CaCd2P2 (0001) (P-3m1) deposited on Ca2AsI (0001) (R-3m); r2SCAN+rVV10; ideal work of separation: 0.223 J m⁻²; minimum interfacial distance: 3.12 Å; interface dipole barrier: 0.721 eV